When Ni5PtCoFe in P4/mmm, #123 (+1.2% strain applied along the [110] axis) is calculated with PET-OMat-S (machine-learned potential), the volume per atom is 11.6 Å³ per atom.